Simulation summary

| Crystal | Symmetry | System | Functional | Computed minimum vertical band gap [eV] |
|---|---|---|---|---|
| Ge<sub>3</sub>O<sub>4</sub> | Pbam | under +1.12% shear between [100] and [010] | HSE06 | 2.329 |
| C<sub>4</sub>H<sub>9</sub>NO<sub>2</sub>Se | P-1 | under 6 GPa pressure | B3LYP+SOC | 5.061 |
| InAlSe3 | Cmc21 | +1.5% biaxial strain in the (010) plane | vdW-DF-cx | 1.180 |
| C<sub>18</sub>H<sub>4</sub>Cl<sub>4</sub>As<sub>4</sub>S<sub>4</sub> | P-1 | - | HSE12s+SOC | 1.482 |
| AlNaTe<sub>2</sub> | P-3m1 | - | DD-r2SCANH | 2.065 |
| Ag2InGaO4 | P-3m1 | - | HSEsol | 2.657 |
| ZnBaC<sub>2</sub>O<sub>6</sub> | R-3m | - | HISS | 6.299 |
| SnGa<sub>2</sub>Te | I-42d | - | PBE0 | 1.150 |
| CdBaSeTe | R3m | same cell size and shape as BaSrSeTe | PBEsol | 0.949 |
| InHgTeI | P3m1 | (0001) plane strained biaxially by -1.6% | SCAN | 1.296 |
| ordered Mg<sub>0.6</sub>Zn<sub>0.4</sub>S<sub>0.4</sub>Te<sub>0.6</sub> | Imm2 | - | AM05 | 1.437 |
| C<sub>2</sub>H<sub>3</sub>AuClN | P2<sub>1</sub>/m | under 0.5 GPa pressure | r2SCAN+D3(BJ)+SOC | 3.581 |